| Crystal | Symmetry | System | Theory | Result |
|---|---|---|---|---|
| InGa3Al2As2Sb4 | P1 | ordered P1 structure with 36% unlike-atom pairs | r²SCAN | formation enthalpy -0.30 eV atom⁻¹ |
| intermetallic Ti2Pt3 | Cmcm | lattice fixed to that of Ti2Ni3 | BEEF-vdW | DOS near E_F (about ±0.2 eV) 0.744 states/eV per atom |
| Ta3MnIr4 | Cmmm | - | optPBE-vdW | DOS near E_F (about ±0.2 eV) 0.560 states/eV per atom; near-E_F spin polarization 8.89 %; max. atomic spin moment m_s 1.882 μ_B |
| Ir2Sb5O12 | C2/m | lattice fixed to that of Ir2Bi5O12 | PBEsol | DOS near E_F (about ±0.4 eV) 0.289 states/eV per atom |
| intermetallic Fe3Co | Cmmm | - | PBEsol | average volume per atom 10.9 A^3/atom |
| Nb2Co2GeTi | Pmc2_1 | - | MACE-MPA-0 (machine-learned potential) | bulk modulus K 182 GPa |
| intermetallic Sr2Co2In | Immm | AFM, alternating (001) planes | r²SCAN | D_calc 5.355 g/cm³; average nearest-neighbor distance ⟨d_NN⟩ 2.764 Å |
| Au3Ag4Cu2Sn3 | P3m1 | - | r²SCAN | DOS near E_F (about ±0.4 eV) 0.330 states/eV per atom |
| InAlNSb | P3m1 | - | r²SCAN | a-axis lattice constant 3.390 Å; c 16.25 Å; D_calc 5.700 g/cm³; average nearest-neighbor distance ⟨d_NN⟩ 2.331 Å |
| mu-Ta7Fe6 | - | - | WC | total magnetic moment per atom 0.63 Bohr magnetons per atom |
| A15 V3Si | Pm-3n | -1.5% uniaxial strain along [111] | PET-OMAD-S (machine-learned potential) | energy relative to the unstrained structure 1.866 meV/atom; tension-positive uniaxial stress -3.265 GPa |
| intermetallic MnFe2Pt2Co | P4/mmm | - | AM05 | DOS near E_F (about ±0.2 eV) 0.741 states/eV per atom; near-E_F spin polarization -43.64 %; max. atomic spin moment m_s 3.586 μ_B |